Computed values

When Si on Ge's site in free-standing monolayer GeS (puckered) is calculated with dielectric-dependent range-separated hybrid r2SCAN (remark: the defect holds the carrier little better than the perfect sheet does; one charge is never the lowest in HSE06 (negative U); an unsure charge correction; a charge is only barely stable; such values missed their lab check), the (-/2-) double acceptor level above the valence band is 3.09 eV, the (-/2-) double acceptor level below the conduction band is 0.37 eV and the vacuum-referenced (-1/-2) charge transition level is -3.06 eV.
We ran HISS on the $\mathrm{Ta_{i}}$ defect in alpha-Al$_2$O$_3$ [No. 167] (net spin 2 μB at charge +1 and 1 μB at charge 0) (remark: this method missed its lab check) and found that its (+/0) donor level above the valence band is 7.87 eV and its (+/0) donor level below the conduction band is 1.58 eV.
When the $\mathrm{C_{Al}}$ defect in GaAlSb$_2$ [No. 115] (an ordered alloy) is calculated with G0W0@r2SCAN + r2SCAN+rVV10 relaxation energies (remark: spin-orbit coupling matters here, and is left out; a charge may not be stable; not converged with the cell's size; not checked against measurements), the (0/-) acceptor level above the valence band is 1.07 eV.
We ran DD-r2SCAN on $\mathrm{Ca_{Ga}}$–$\mathrm{Be_{Ga}}$ in wurtzite GaN [No. 186] (net spin 1 μB at charge +1 and 0 μB at charge 0) and found that its (+/0) donor level above the valence band is 0.66 eV and its (+/0) donor level below the conduction band is 3.03 eV.
We ran HSE on $\mathrm{Li_{Mg}}$–$\mathrm{Li_{Mg}}$ in rocksalt MgO (in its lowest form at each charge) (remark: the pair may not be bound; not checked against measurements) and found that its (-/2-) double acceptor level above the valence band is 1.02 eV, its dε(-1/-2)/dP, referenced to the VBM is 10 meV/GPa and its pressure derivative of the (-1/-2) level depth below the conduction-band minimum is 55 meV/GPa.
We ran r²SCAN on the $\mathrm{Si_{Hf}}$ defect in HfZrO$_4$ [No. 7] (net spin 1 μB at charge +1 and 0 μB at charge 0) (remark: it has rearranged away from the named sites; this method missed its lab check) and found that its (+/0) donor level above the valence band is 0.37 eV and its (+/0) donor level below the conduction band is 4.10 eV.
When Co on Al's site in YAG (Y3Al5O12) [Ia-3d] (on the 16a site with 6 O neighbours at a mean 1.92 Å) is calculated with r2SCAN with HSE06 band edges (remark: less sure for a partly filled d or f shell; a charge may not be stable; the carriers may be the host's own; the host's gap may be too narrow; this method missed its lab check), the (-/2-) double acceptor level above the valence band is 6.14 eV and the (-/2-) double acceptor level below the conduction band is 0.11 eV.
We ran r²SCAN on $\mathrm{S_{O}}$–$\mathrm{Cu_{Zn}}$ in B4 ZnO (in its lowest form at each charge) (remark: its two charges lie on unlike sites or axes; one charge would lose its carrier to a band; not checked against measurements) and found that its (2+/+) double donor level above the valence band is -1.06 eV, its dε(+2/+1)/dP, referenced to the VBM is -63 meV/GPa and its pressure derivative of the (+2/+1) level depth below the conduction-band minimum is 73 meV/GPa.
When Ba on Bi's site in rhombohedral Bi2Se3 [R-3m] is calculated with HSE (remark: spin-orbit coupling matters here, and is left out; a charge may not be stable; this method missed its lab check), the (+/-) transition level above the valence band is 0.08 eV and the (+/-) transition level below the conduction band is 0.76 eV.
We ran DD-RSH-CAM on the $\mathrm{P_{Mg}}$ defect in Mg$_3$CdTe$_4$ [No. 215] (an ordered alloy) (remark: spin-orbit coupling matters here, and is left out) and found that its (-/2-) double acceptor level above the valence band is 2.82 eV and its (-/2-) double acceptor level below the conduction band is 0.54 eV.
When the $\mathrm{Li_{Ge}}$ defect in diamond-cubic Ge [No. 227] is calculated with r2SCAN with HSE06 band edges (remark: an unsure finite-size correction; spin-orbit coupling matters here, and is left out; a charge may not be stable; this method missed its lab check), the (-/2-) double acceptor level above the valence band is 0.34 eV, the (-/2-) double acceptor level below the conduction band is 0.42 eV, the (2-/3-) triple acceptor level above the valence band is 0.56 eV and the (2-/3-) triple acceptor level below the conduction band is 0.20 eV.
When the $\mathrm{Pb_{In}}$ defect in zincblende InSb [No. 216] is calculated with DD-RSH-CAM + a hydrogenic model with r2SCAN's band mass (remark: an unsure finite-size correction; spin-orbit coupling matters here, and is left out; this method missed its lab check), the (+/0) donor level above the valence band is 0.44 eV and the (+/0) donor level below the conduction band is 0.00 eV.
We ran HSE on $\mathrm{V_{C}}$–$\mathrm{F_{C}}$ in 4H-SiC (on the hexagonal site of C and the quasi-cubic site of C, net spin 0 μB at charge +1 and 1 μB at charge 0, in a metastable form at charge 0) (remark: it has rearranged away from the named sites) and found that its (+/0) donor level above the valence band is 2.37 eV and its (+/0) donor level below the conduction band is 0.77 eV.
We ran r2SCAN with HSE06 band edges on the $\mathrm{Rh_{Li}}$ defect in ferroelectric LiTaO$_3$ [No. 161] (remark: less sure for a partly filled d or f shell; the host's gap is unsure) and found that its (4+/3+) transition level above the valence band is 1.19 eV, its (4+/3+) transition level below the conduction band is 4.25 eV, its (3+/2+) triple donor level above the valence band is 1.58 eV, its (3+/2+) triple donor level below the conduction band is 3.86 eV, its (2+/0) transition level above the valence band is 3.77 eV and its (2+/0) transition level below the conduction band is 1.67 eV.
We ran r²SCAN on the $\mathrm{Fe_{i}}$ defect in monoclinic HfO$_2$ [No. 14] (net spin 2 μB at charge 0 and 1 μB at charge -1) (remark: this method missed its lab check) and found that its (0/-) acceptor level above the valence band is 3.97 eV and its (0/-) acceptor level below the conduction band is 0.61 eV.
We ran HISS on the $\mathrm{Ca_{Sn}}$ defect in rutile SnO$_2$ (net spin 1 μB at charge -1 and 0 μB at charge -2) (remark: this method missed its lab check) and found that its (-/2-) double acceptor level above the valence band is 1.82 eV and its (-/2-) double acceptor level below the conduction band is 2.23 eV.
We ran r²SCAN on the $\mathrm{Bi_{Y}}$ defect in cubic Y$_2$O$_3$ [No. 206] (on the Y site with 6 O neighbours at a mean 2.28 Å, net spin 0 μB at charge 0 and 1 μB at charge -1) (remark: one charge is never the lowest (negative U); this method missed its lab check) and found that its (0/-) acceptor level above the valence band is 4.01 eV and its (0/-) acceptor level below the conduction band is 0.66 eV.
When the $\mathrm{Pb_{Hf}}$ defect in 1T-HfS$_2$ [No. 164] is calculated with HSE (remark: spin-orbit coupling matters here, and is left out; a lower state may be missing; a charge may not be stable), the (0/-) acceptor level above the valence band is 0.86 eV and the (0/-) acceptor level below the conduction band is 1.01 eV.
We ran HSE06 on r2SCAN geometries on interstitially incorporated Mo in amorphous Y$_2$O$_3$ (mean over cells' lowest sites) (remark: not checked against measurements; a learned potential made the glass; charge or spin leaves the guest in some cells) and found that its (+/0) donor level above the valence band is 4.34 eV.
We ran DD-r2SCAN on $\mathrm{Li_{i}}$–$\mathrm{Ga_{Si}}$ in α-quartz SiO$_2$ [No. 154] (in its lowest form at each charge) (remark: not checked against measurements) and found that its (+/0) donor level above the valence band is 2.10 eV, its dε(+1/0)/dP, referenced to the VBM is 19 meV/GPa and its pressure derivative of the (+1/0) level depth below the conduction-band minimum is 110 meV/GPa.
We ran DD-r2SCAN on Be on Ga's site next to a vacancy of Ga in zinc-blende GaAs [F-43m] (net spin 0 μB at charge 0 and 1 μB at charge -1, in a metastable form at charge -1) (remark: the same atoms are lower as another defect; the spin is unsure; may be a broken-symmetry spin state) and found that its (0/-) acceptor level above the valence band is 0.35 eV and its (0/-) acceptor level below the conduction band is 1.00 eV.
When N on Te's site in α-GeTe [R3m] is calculated with HSE (remark: spin-orbit coupling matters here, and is left out; this method missed its lab check), the (-/3-) transition level above the valence band is 0.42 eV and the (-/3-) transition level below the conduction band is 0.30 eV.
We ran r2SCAN with HSE06 band edges on the $\mathrm{Na_{Ga}}$ defect in Ga$_7$AlAs$_8$ [No. 216] (an ordered alloy, on the 24g site with 4 As neighbours at a mean 2.46 Å) (remark: a lower state may be missing; spin-orbit coupling matters here, and is left out) and found that its (-/2-) double acceptor level above the valence band is 0.56 eV and its (-/2-) double acceptor level below the conduction band is 0.92 eV.
We ran r2SCAN+rVV10 on r2SCAN geometries on an extra Ga atom in amorphous SiOₓ with x = 1.75 (mean over cells' lowest sites) (remark: not checked against measurements; the glass is a bond-switching model) and found that its (+/0) donor level above the valence band is 2.89 eV.
When the $\mathrm{Mn_{i}}$ defect in Al$_4$Sb$_3$As [No. 215] (an ordered alloy) is calculated with DD-RSH-CAM (remark: a lower state may be missing; spin-orbit coupling matters here, and is left out; a less sure level; may be too deep; less sure for a partly filled d or f shell; this method missed its lab check), the (+/0) donor level above the valence band is 1.43 eV and the (+/0) donor level below the conduction band is 0.04 eV.
When the $\mathrm{Mn_{Hf}}$ defect in HfSiO$_4$ [No. 141] (net spin 4 μB at charge +1 and 3 μB at charge 0) is calculated with r²SCAN (remark: the spin is unsure; this method missed its lab check), the (+/0) donor level above the valence band is 0.05 eV and the (+/0) donor level below the conduction band is 5.94 eV.
When the $\mathrm{Na_{Ge}}$ defect in zincblende GeSi [No. 216] is calculated with HSE (remark: not converged with the cell's size; a charge may not be stable), the (0/-) acceptor level above the valence band is 0.55 eV and the (0/-) acceptor level below the conduction band is 0.54 eV.
When the $\mathrm{Ag_{Te}}$ defect in paratellurite (TeO$_2$) is calculated with HSE (remark: less sure for a partly filled d or f shell; the host's gap may be too narrow), the (+/2-) transition level above the valence band is 1.19 eV, the (+/2-) transition level below the conduction band is 3.01 eV, the (2-/3-) triple acceptor level above the valence band is 1.91 eV and the (2-/3-) triple acceptor level below the conduction band is 2.28 eV.
We ran HISS on the $\mathrm{H_{i}}$ defect in hexagonal BN (net spin 1 μB at charge 0 and 0 μB at charge -1) (remark: one charge is never the lowest (negative U); this method missed its lab check) and found that its (0/-) acceptor level above the valence band is 2.85 eV and its (0/-) acceptor level below the conduction band is 3.41 eV.
We ran HSE on the $\mathrm{Au_{Zr}}$ defect in m-ZrO$_2$ (net spin 0 μB at charge -1 and 1 μB at charge -2) and found that its (-/2-) double acceptor level above the valence band is 3.31 eV and its (-/2-) double acceptor level below the conduction band is 1.98 eV.
When an isolated Ir atom dissolved in a-SiOC (9% C, no H) (mean over cells' lowest sites) is calculated with HSE06 on r2SCAN geometries (remark: not checked against measurements; the glass is a bond-switching model), the (3+/2+) triple donor level above the valence band is 0.60 eV, the (2+/+) double donor level above the valence band is 0.96 eV, the (+/0) donor level above the valence band is 3.18 eV and the (0/-) acceptor level above the valence band is 3.36 eV.
When W substituting for Te in free-standing monolayer 2H-MoTe$_2$ is calculated with rev-vdW-DF2 (remark: such values missed their lab check), the (0/-) acceptor level above the valence band is 0.89 eV, the (0/-) acceptor level below the conduction band is 0.22 eV, the vacuum-referenced (0/-1) charge transition level is -4.19 eV, the (-/2-) double acceptor level above the valence band is 1.68 eV, the (-/2-) double acceptor level below the conduction band is -0.57 eV and the vacuum-referenced (-1/-2) charge transition level is -3.40 eV.